Calculated properties

Task: estimate the hybrid DFT (HSE06) result for Ca4MgTe2S3 (Imm2) (remark: doubtful: the cell and its end members may not have kept one structure).
Answer: energy of mixing from Ca4MgS5 and Ca4MgTe5 in the Immm structure 77.45 meV/atom

Q: What does DFT (r2SCAN) give for MgCa4Te4S (Immm) (remark: doubtful: the cell and its end members may not have kept one structure)?
A: The energy of mixing from Ca4MgS5 and Ca4MgTe5 in the Immm structure is 33.85 meV/atom.